Calculated properties

compound; theory; result
tetragonal magnesium hydride (100)/cubic tin telluride (100); r²SCAN+rVV10 with HSE06 band edges; "valence band step from SnTe to MgH₂ -3.22 eV; conduction band step from SnTe to MgH₂ 1.41 eV"
orthorhombic strontium hafnate (010)/tetragonal Bi₂OS₂(001); r²SCAN+rVV10 with HSE06 band edges; "valence band step from Bi₂OS₂ to SrHfO₃ -1.92 eV; conduction band step from Bi₂OS₂ to SrHfO₃ 2.88 eV"